DFT results

Task: estimate the HSE06 hybrid DFT result for a lithium-on-zinc substitution next to a tin-on-indium substitution in InGaZnO4 in P2/m (with its cations ordered, in its lowest form at each charge) (remark: the pair may not be bound; the supercell may bias an open shell's anisotropy; not checked against measurements).
Answer: P_min (q = +1, E_F at VBM), lowest principal value of the elastic dipole tensor P_ij (P > 0 for expansion) -3.4 eV, middle of the three eigenvalues of the elastic dipole P, charge state q = +1, Fermi level pinned at the VBM, P > 0 for expansion -2.5 eV and elastic dipole tensor, max. principal value (q = +1, E_F at VBM, > 0 for expansion) 1.5 eV

Q: What does r2SCAN meta-GGA give for a fluorine-on-oxygen substitution next to a nitrogen-on-oxygen substitution in rutile SnO2 (in its lowest form at each charge) (remark: not checked against measurements)?
A: The lowest eigenvalue of the elastic dipole tensor in charge state 0 (positive for lattice expansion) is 0.8 eV, the intermediate eigenvalue of the elastic dipole tensor in charge state 0 (positive for lattice expansion) is 5.4 eV and the elastic dipole tensor, max. principal value (q = 0, > 0 for expansion) is 7.8 eV.

Q: What does r2SCAN meta-GGA give for indium on a lattice site in Ru (remark: the same calculation in PBEsol missed its lab check)?
A: The lowest principal elastic dipole moment (positive sign: defect expands the lattice) is 10.5 eV, the intermediate eigenvalue of the elastic dipole tensor (positive for lattice expansion) is 10.5 eV and the P_1 (elastic dipole principal values ordered P_1 ≥ P_2 ≥ P_3, positive for dilatation of the crystal) is 16.2 eV.

Q: What does HSE06 hybrid DFT give for boron on a lattice site next to indium on a lattice site in Si (in its lowest form at each charge) (remark: the spin is unsure)?
A: The lowest eigenvalue of the elastic dipole tensor in charge state 0 (positive for lattice expansion) is -8.0 eV, the intermediate eigenvalue of the elastic dipole tensor in charge state 0 (positive for lattice expansion) is 1.3 eV and the elastic dipole tensor, max. principal value (q = 0, > 0 for expansion) is 1.3 eV.

Task: estimate the HSE06 hybrid DFT result for an oxygen interstitial next to an oxygen interstitial in low quartz (SiO2) (in its lowest form at each charge) (remark: not checked against measurements).
Answer: P_min (q = -2, E_F at VBM), lowest principal value of the elastic dipole tensor P_ij (P > 0 for expansion) 0.6 eV, middle of the three eigenvalues of the elastic dipole P, charge state q = -2, Fermi level pinned at the VBM, P > 0 for expansion 7.7 eV and elastic dipole tensor, max. principal value (q = -2, E_F at VBM, > 0 for expansion) 12.7 eV

Q: What does HSEsol give for a gold-on-hafnium substitution in m-HfO2 (in its lowest form at each charge) (remark: the supercell may bias an open shell's anisotropy; not checked against measurements)?
A: The P_min (q = +2, E_F at VBM), lowest principal value of the elastic dipole tensor P_ij (P > 0 for expansion) is -10.5 eV, the middle of the three eigenvalues of the elastic dipole P, charge state q = +2, Fermi level pinned at the VBM, P > 0 for expansion is 3.0 eV and the elastic dipole tensor, max. principal value (q = +2, E_F at VBM, > 0 for expansion) is 3.7 eV.

Q: What does DD-r²SCAN give for a calcium-on-gallium substitution in beta-Ga2O3 (in its lowest form at each charge) (remark: the supercell may bias an open shell's anisotropy; not checked against measurements)?
A: The P_min (q = +1, E_F at VBM), lowest principal value of the elastic dipole tensor P_ij (P > 0 for expansion) is 12.6 eV, the middle of the three eigenvalues of the elastic dipole P, charge state q = +1, Fermi level pinned at the VBM, P > 0 for expansion is 17.0 eV and the elastic dipole tensor, max. principal value (q = +1, E_F at VBM, > 0 for expansion) is 21.0 eV.

Task: estimate the r2SCAN meta-GGA result for a vacancy of C next to a vacancy of C in C in Fd-3m (in its lowest form at each charge).
Answer: P_min (q = -2, E_F at VBM), lowest principal value of the elastic dipole tensor P_ij (P > 0 for expansion) -3.3 eV, middle of the three eigenvalues of the elastic dipole P, charge state q = -2, Fermi level pinned at the VBM, P > 0 for expansion 1.2 eV and elastic dipole tensor, max. principal value (q = -2, E_F at VBM, > 0 for expansion) 1.2 eV

Q: What does r2SCAN meta-GGA give for a silicon-on-aluminum substitution next to the oxygen vacancy in θ-Al2O3 (in its lowest form at each charge) (remark: the supercell may bias an open shell's anisotropy; not checked against measurements)?
A: The lowest eigenvalue of the elastic dipole tensor in charge state 0 (positive for lattice expansion) is -10.7 eV, the intermediate eigenvalue of the elastic dipole tensor in charge state 0 (positive for lattice expansion) is -2.9 eV and the elastic dipole tensor, max. principal value (q = 0, > 0 for expansion) is 2.0 eV.

Task: estimate the DD-r²SCAN result for a carbon interstitial in beta-SiC (in its lowest form at each charge) (remark: the spin is unsure; not checked against measurements).
Answer: lowest eigenvalue of the elastic dipole tensor in charge state 0 (positive for lattice expansion) 14.5 eV, intermediate eigenvalue of the elastic dipole tensor in charge state 0 (positive for lattice expansion) 14.5 eV and elastic dipole tensor, max. principal value (q = 0, > 0 for expansion) 28.9 eV

Q: What does HSE06 hybrid DFT give for a chromium-on-aluminum substitution in AlN (in its lowest form at each charge) (remark: not checked against measurements)?
A: The lowest eigenvalue of the elastic dipole tensor in charge state 0 (positive for lattice expansion) is 0.7 eV, the intermediate eigenvalue of the elastic dipole tensor in charge state 0 (positive for lattice expansion) is 3.3 eV and the elastic dipole tensor, max. principal value (q = 0, > 0 for expansion) is 7.6 eV.

Q: What does r2SCAN meta-GGA give for Au on Ag's site next to a vacancy of Ag in Ag in Fm-3m (in the lowest form on its migration path) (remark: a rival form or path lies close; the same calculation in PBEsol missed its lab check)?
A: The lowest principal elastic dipole moment (positive sign: defect expands the lattice) is -3.9 eV, the intermediate eigenvalue of the elastic dipole tensor (positive for lattice expansion) is -3.8 eV and the P_1 (elastic dipole principal values ordered P_1 ≥ P_2 ≥ P_3, positive for dilatation of the crystal) is -3.4 eV.

Task: estimate the HSE06 hybrid DFT result for interstitial C in rutile GeO2 in P42/mnm (in the lowest form on its migration path) (remark: not checked against measurements).
Answer: P_min (q = +2, E_F at VBM), lowest principal value of the elastic dipole tensor P_ij (P > 0 for expansion) 12.9 eV, middle of the three eigenvalues of the elastic dipole P, charge state q = +2, Fermi level pinned at the VBM, P > 0 for expansion 13.2 eV and elastic dipole tensor, max. principal value (q = +2, E_F at VBM, > 0 for expansion) 21.4 eV

Q: What does HSE06 hybrid DFT give for a boron-on-silicon substitution next to an interstitial hydrogen atom in sinoite (Si2N2O) (in its lowest form at each charge) (remark: the supercell may bias an open shell's anisotropy; not checked against measurements)?
A: The P_min (q = +1, E_F at VBM), lowest principal value of the elastic dipole tensor P_ij (P > 0 for expansion) is -14.5 eV, the middle of the three eigenvalues of the elastic dipole P, charge state q = +1, Fermi level pinned at the VBM, P > 0 for expansion is -10.3 eV and the elastic dipole tensor, max. principal value (q = +1, E_F at VBM, > 0 for expansion) is -8.0 eV.

Q: What does HSE06 hybrid DFT give for a lead-on-gallium substitution in GaN (in its lowest form at each charge) (remark: not checked against measurements)?
A: The lowest eigenvalue of the elastic dipole tensor in charge state 0 (positive for lattice expansion) is 16.0 eV, the intermediate eigenvalue of the elastic dipole tensor in charge state 0 (positive for lattice expansion) is 16.0 eV and the elastic dipole tensor, max. principal value (q = 0, > 0 for expansion) is 17.1 eV.

Task: estimate the r2SCAN meta-GGA result for an interstitial iron atom in HfZrO4 in Pc (an ordered alloy, in the lowest form on its migration path) (remark: a rival form or path lies close; the supercell may bias an open shell's anisotropy; not checked against measurements).
Answer: lowest eigenvalue of the elastic dipole tensor in charge state 0 (positive for lattice expansion) 12.4 eV, intermediate eigenvalue of the elastic dipole tensor in charge state 0 (positive for lattice expansion) 13.9 eV and elastic dipole tensor, max. principal value (q = 0, > 0 for expansion) 15.8 eV

Task: estimate the r2SCAN meta-GGA result for a nitrogen-on-oxygen substitution next to the oxygen vacancy in rhombohedral LaAlO3 (in the lowest form on its migration path) (remark: rough, as the host's stress is far from linear; a rival form or path lies close; not checked against measurements).
Answer: P_min (q = +1, E_F at VBM), lowest principal value of the elastic dipole tensor P_ij (P > 0 for expansion) -1.9 eV, middle of the three eigenvalues of the elastic dipole P, charge state q = +1, Fermi level pinned at the VBM, P > 0 for expansion 3.1 eV and elastic dipole tensor, max. principal value (q = +1, E_F at VBM, > 0 for expansion) 4.7 eV

Q: What does r2SCAN meta-GGA give for a vacancy of Sc next to interstitial H in cubic Sc2O3 in Ia-3 (in its lowest form at each charge) (remark: the pair may not be bound; not checked against measurements)?
A: The P_min (q = -4, E_F at VBM), lowest principal value of the elastic dipole tensor P_ij (P > 0 for expansion) is 15.7 eV, the middle of the three eigenvalues of the elastic dipole P, charge state q = -4, Fermi level pinned at the VBM, P > 0 for expansion is 15.7 eV and the elastic dipole tensor, max. principal value (q = -4, E_F at VBM, > 0 for expansion) is 22.0 eV.

Q: What does r2SCAN meta-GGA give for interstitial B in MnP-type NiSi in Pnma (in the lowest form on its migration path) (remark: a rival form or path lies close; not checked against measurements)?
A: The lowest principal elastic dipole moment (positive sign: defect expands the lattice) is 3.7 eV, the intermediate eigenvalue of the elastic dipole tensor (positive for lattice expansion) is 7.3 eV and the P_1 (elastic dipole principal values ordered P_1 ≥ P_2 ≥ P_3, positive for dilatation of the crystal) is 9.0 eV.

Task: estimate the DD-r²SCAN result for a fluorine-on-oxygen substitution next to a silicon-on-lanthanum substitution in hexagonal La2O3 (in its lowest form at each charge) (remark: not checked against measurements).
Answer: P_min (q = +2, E_F at VBM), lowest principal value of the elastic dipole tensor P_ij (P > 0 for expansion) -12.4 eV, middle of the three eigenvalues of the elastic dipole P, charge state q = +2, Fermi level pinned at the VBM, P > 0 for expansion -9.2 eV and elastic dipole tensor, max. principal value (q = +2, E_F at VBM, > 0 for expansion) 5.0 eV

Q: What does HSE06 hybrid DFT give for a copper-on-indium substitution in bixbyite In2O3 (in its lowest form at each charge) (remark: the supercell may bias an open shell's anisotropy; not checked against measurements)?
A: The lowest eigenvalue of the elastic dipole tensor in charge state 0 (positive for lattice expansion) is -9.7 eV, the intermediate eigenvalue of the elastic dipole tensor in charge state 0 (positive for lattice expansion) is -9.7 eV and the elastic dipole tensor, max. principal value (q = 0, > 0 for expansion) is -7.9 eV.

Task: estimate the r2SCAN meta-GGA result for a rhenium-on-cobalt substitution in fluorite-type CoSi2 (remark: not checked against measurements).
Answer: lowest principal elastic dipole moment (positive sign: defect expands the lattice) 5.4 eV, intermediate eigenvalue of the elastic dipole tensor (positive for lattice expansion) 12.9 eV and P_1 (elastic dipole principal values ordered P_1 ≥ P_2 ≥ P_3, positive for dilatation of the crystal) 16.8 eV

Task: estimate the DD-r²SCAN result for a fluorine-on-oxygen substitution next to a sodium-on-magnesium substitution in MgO (in its lowest form at each charge) (remark: not checked against measurements).
Answer: lowest eigenvalue of the elastic dipole tensor in charge state 0 (positive for lattice expansion) 4.1 eV, intermediate eigenvalue of the elastic dipole tensor in charge state 0 (positive for lattice expansion) 6.6 eV and elastic dipole tensor, max. principal value (q = 0, > 0 for expansion) 6.6 eV

Task: estimate the RPBE result for cobalt on the silicon site in B20 CoSi (remark: not checked against measurements).
Answer: lowest principal elastic dipole moment (positive sign: defect expands the lattice) 0.7 eV, intermediate eigenvalue of the elastic dipole tensor (positive for lattice expansion) 0.7 eV and P_1 (elastic dipole principal values ordered P_1 ≥ P_2 ≥ P_3, positive for dilatation of the crystal) 5.8 eV

Task: estimate the GGA-PBEsol result for an interstitial hydrogen atom in m-ZrO2 (in the lowest form on its migration path) (remark: not checked against measurements).
Answer: P_min (q = -1, E_F at VBM), lowest principal value of the elastic dipole tensor P_ij (P > 0 for expansion) -0.4 eV, middle of the three eigenvalues of the elastic dipole P, charge state q = -1, Fermi level pinned at the VBM, P > 0 for expansion 2.6 eV and elastic dipole tensor, max. principal value (q = -1, E_F at VBM, > 0 for expansion) 10.2 eV

Task: estimate the r2SCAN meta-GGA result for vanadium on a lattice site next to a monovacancy in Au (in the lowest form on its migration path) (remark: a doubtful electronic state; the same calculation in PBEsol missed its lab check).
Answer: lowest principal elastic dipole moment (positive sign: defect expands the lattice) -9.3 eV, intermediate eigenvalue of the elastic dipole tensor (positive for lattice expansion) -9.0 eV and P_1 (elastic dipole principal values ordered P_1 ≥ P_2 ≥ P_3, positive for dilatation of the crystal) -9.0 eV

Task: estimate the r2SCAN meta-GGA result for an interstitial phosphorus atom in zircon (ZrSiO4) (in the lowest form on its migration path) (remark: a rival form or path lies close; not checked against measurements).
Answer: P_min (q = -1, E_F at VBM), lowest principal value of the elastic dipole tensor P_ij (P > 0 for expansion) 16.2 eV, middle of the three eigenvalues of the elastic dipole P, charge state q = -1, Fermi level pinned at the VBM, P > 0 for expansion 21.1 eV and elastic dipole tensor, max. principal value (q = -1, E_F at VBM, > 0 for expansion) 30.8 eV

Task: estimate the HSE06 hybrid DFT result for an aluminum-on-zinc substitution next to the zinc vacancy in ZnO (in its lowest form at each charge) (remark: not checked against measurements).
Answer: lowest eigenvalue of the elastic dipole tensor in charge state 0 (positive for lattice expansion) -1.6 eV, intermediate eigenvalue of the elastic dipole tensor in charge state 0 (positive for lattice expansion) -1.4 eV and elastic dipole tensor, max. principal value (q = 0, > 0 for expansion) 0.6 eV

Task: estimate the r2SCAN meta-GGA result for an interstitial oxygen atom in beta-Si3N4 (in its lowest form at each charge) (remark: a doubtful state; not checked against measurements).
Answer: P_min (q = -2, E_F at VBM), lowest principal value of the elastic dipole tensor P_ij (P > 0 for expansion) -0.7 eV, middle of the three eigenvalues of the elastic dipole P, charge state q = -2, Fermi level pinned at the VBM, P > 0 for expansion 2.9 eV and elastic dipole tensor, max. principal value (q = -2, E_F at VBM, > 0 for expansion) 16.2 eV

Q: What does RPBE give for a sulfur-on-molybdenum substitution in tetragonal MoSi2 (remark: not checked against measurements)?
A: The lowest principal elastic dipole moment (positive sign: defect expands the lattice) is 7.8 eV, the intermediate eigenvalue of the elastic dipole tensor (positive for lattice expansion) is 7.8 eV and the P_1 (elastic dipole principal values ordered P_1 ≥ P_2 ≥ P_3, positive for dilatation of the crystal) is 12.1 eV.

Q: What does GGA-PBEsol give for an arsenic-on-nitrogen substitution next to the nitrogen vacancy in TiN (in the lowest form on its migration path) (remark: a rival form or path lies close; not checked against measurements)?
A: The lowest principal elastic dipole moment (positive sign: defect expands the lattice) is 23.9 eV, the intermediate eigenvalue of the elastic dipole tensor (positive for lattice expansion) is 26.6 eV and the P_1 (elastic dipole principal values ordered P_1 ≥ P_2 ≥ P_3, positive for dilatation of the crystal) is 29.3 eV.